Calculated properties

## scission of surface-bound Al(CH₃)I into surface-bound AlI and CH₃ on Mo(111)
harmonic transition-state theory on rev-vdW-DF2 results
remark: this method missed its lab check on barriers
log10(k_1/s⁻¹), forward step, T = 200 °C: 9.6
log10(k_1/s⁻¹), forward step, T = 300 °C: 10.3
log10(k_1/s⁻¹), forward step, T = 400 °C: 10.7
log10 of the reverse rate constant in s⁻¹ at 300 °C, per site at unit coverages: 9.4

## GaMe3 adsorbed on Si(100)-(2×1), with one NH2 and one H on each dimer, and every NH2 on the same side of the row, coverage 0.85 per nm², intact
HSE06-D3//r2SCAN+rVV10 results
remark: not checked against measurements
ΔE_ads (negative means binding): -1.04 eV

## wurtzite indium(III) nitride, Ta interstitial defect, with the pure elements as reservoirs
hybrid DFT (HSE06) results
remark: an unsure finite-size correction; a lower state may be missing; the guest may have taken a host atom's site; a hybrid suits this metal reservoir poorly; not checked against measurements
formation energy with the Fermi level at midgap: -1.17 eV
lowest-formation-energy charge state at midgap: 5 e
formation energy in the +5 charge state with the Fermi level at the valence band maximum: -2.86 eV

## bare W(110), reaction HfCp(NMe2)3 → C11H22HfN3* + H* (by C-H scission; HfCp(NMe2)3 = (cyclopentadienyl)tris(dimethylamido)hafnium) at a full inhibitor layer of butanethiol (bound by BuSH → C4H9* + S* + ½ H2; 2.7 per nm²), 1.48 nm² cell
r2SCAN+rVV10 results
remark: an unconfirmed saddle; the inhibitors move aside, over an unknown barrier
partial charge of the reacting W atom at the transition state from Bader analysis: 0.32 e
partial charge of the reacting C atom at the transition state from Bader analysis: -0.34 e
partial charge of the reacting H atom at the transition state from Bader analysis: -0.13 e